Simulation summary

Within PBEsol, tetragonal ordered In0.5Ga0.5Sn (#123) is found to have a near-Fermi-level density of states (DOS, window half-width ≈ 0.2 eV) of 0.455 states/eV per atom, an average Fermi velocity of 12.03 10⁵ m/s, a ħω_p (directional average) of 9.838 eV, an in-plane Drude plasma frequency of 9.997 eV, a c-axis Drude plasma frequency of 9.513 eV and a ρ × λ (directional average) of 7.339 10⁻¹⁶ Ω m².
Within PET-OMat-S (machine-learned potential), tetragonal Sr2Ir2InSi (#99) (remark: without LO-TO splitting) is found to have a highest-frequency Γ mode without LO–TO splitting of 338 cm^-1.
monoclinic InNbO4 (at 8 GPa) was studied in PBEsol, where its minimum optical phonon frequency ω_min at the Γ point (imaginary modes negative) equals 117.6 cm^-1.
orthorhombic FeF4 (#65) (+1.5% uniaxial strain along [100]) was studied in PBEsol+DMFT (remark: not the ground state), where its largest persistent d-electron local moment in the paramagnet equals 3.883 μ_B and its largest unscreened (instantaneous) d-shell local moment equals 3.980 μ_B.
monoclinic SiO2 (#14) (-2.4% biaxial strain in the (001) plane) was studied in HISS, where its calculated energy band gap equals 8.67 eV. Experiment gives unstrained SiO2 (quartz, P3121) a band gap of 9.0 eV (approximate).
Within r2SCAN+rVV10+SOC, tetragonal Y2Al (#140) (on the lattice of Y2Ga) is found to have a near-Fermi-level density of states (DOS, window half-width ≈ 0.2 eV) of 1.268 states/eV per atom.
orthorhombic Au2SiS3 (#36) was studied in DD-RSH-CAM, where its calculated energy band gap equals 2.96 eV.
Within HSE12s, Sr2MnTeO6 (Fm-3m) (remark: not the ground state) is found to have a calculated energy band gap of 3.07 eV.
orthorhombic ordered In0.75Al0.25P0.75Sb0.25 (#25) (+3% biaxial strain in the (100) plane) was studied in HSE06, where its calculated energy band gap equals 0.72 eV.
orthorhombic K2SiAs2 (#72) was studied in r2SCAN50, where its V/N equals 29.1 A^3/atom.
Within HSE06, monoclinic Ba2TcH7 (#8) (+6.75% shear strain between [001] and [010]) is found to have a calculated energy band gap of 2.69 eV.
Within r2SCAN+rVV10, monoclinic V2S5 (#11) (+0.5% biaxial strain in the (001) plane) (remark: doubtful: the gap is so narrow that the bands may be crossed or inverted) is found to have a calculated Eg^dir of 0.056 eV.
orthorhombic ordered In0.6Ga0.4P0.6As0.4 (#44) (-1% biaxial strain in the (001) plane) was studied in r2SCAN, where its energy relative to the unstrained structure equals 1.617 meV atom⁻¹ and its mean in-plane normal stress in the tension-positive convention equals -1.070 GPa.
hexagonal WZrC2 (#174) was studied in PBEsol, where its elastic constant C33 equals 574.1 GPa, its elastic constant C44 equals 116.2 GPa, its Poisson's ratio (Voigt–Reuss–Hill average) equals 0.343, its longitudinal wave velocity of the polycrystalline aggregate equals 6.125 km/s, its polycrystalline transverse sound velocity equals 2.998 km/s and its ΘD (elastic) equals 438.5 K.
Within PBEsol, hexagonal Ca3CuAl3Si2 (#189) is found to have an elastic constant C33 of 140.6 GPa, an elastic constant C44 of 69.47 GPa, a Poisson's ratio (Voigt–Reuss–Hill average) of 0.178, a longitudinal wave velocity of the polycrystalline aggregate of 6.859 km/s, a polycrystalline transverse sound velocity of 4.295 km/s and a ΘD (elastic) of 524.1 K.
Within HSE06, tetragonal YW2Si2C (#123) is found to have a near-Fermi-level density of states (DOS, window half-width ≈ 0.2 eV) of 0.282 states/eV per atom.
Within MS-B86bl, monoclinic NbMoNi4Si6 (#6) is found to have a V/N of 13.8 A^3/atom.
monoclinic Na2LiTl2Br5 (#12) was studied in r2SCAN, where its electron effective mass m* equals 0.66 mₑ.
Within PBEsol, cubic Ta3Hg (#223) (remark: without LO-TO splitting) is found to have a highest-frequency Γ mode without LO–TO splitting of 206 cm^-1.
Within PBEsol, orthorhombic WSi (#38) is found to have a near-Fermi-level density of states (DOS, window half-width ≈ 0.4 eV) of 0.352 states/eV per atom and a maximum zone-centre vibrational frequency of the computational cell of 440.4 cm^-1.
orthorhombic ordered Mg0.2Cd0.8Se0.2Te0.8 (#44) was studied in PBEsol (remark: without LO-TO splitting), where its highest-frequency Γ mode without LO–TO splitting equals 264 cm^-1.
Within HSE06, BeCd3ZnTe5 (R3m) is found to have a calculated Eg^dir of 1.778 eV.
tetragonal Ge5C3 (#115) was studied in r2SCAN, where its V/N equals 15.0 A^3/atom.
tetragonal HfScCu (#107) was studied in PBEsol, where its E_form equals -0.10 eV/atom.